Simulation summary

| compound | space group | functional | calculated band-gap energy [eV] |
|---|---|---|---|
| Ga6AsSb5 | C222 | GW (G0W0 from r2SCAN) | 0.90 |